First-principles data

SiO2 on (1-100)-oriented SiC (4H polytype), Si atom (bonded to 3 O at 1.63 to 1.64 Å; 1.5 Å from the defect's centre; 4.1 Å into the amorphous SiO2 from the interface) at an O vacancy (charge 0; 4.6 Å into the amorphous SiO2 from the interface) in a stack; HSE06 ΔSCF (remark: atoms' shifts narrowly missed their lab check; one small model of the interface; the frozen core made Si's shifts 12% too large in test molecules); Si 2p core-level shift relative to the same atom in the defect-free structure -0.85 eV
SiO2/Si(001) stack under +1.5% biaxial strain (tensile), Si atom (bonded to 3 Si at 2.36 to 2.40 Å; 2.1 Å from the defect's centre; 3.4 Å into the Si from the interface) at a Si vacancy (charge 0; 2.1 Å into the Si from the interface) in a stack; r2SCAN ΔSCF on HSE06 geometries (remark: atoms' shifts narrowly missed their lab check; one small model of the interface; atoms move off their sites; the frozen core made Si's shifts 12% too large in test molecules); ΔBE(Si 2p) vs. the interior mean of defect-free Si -0.42 eV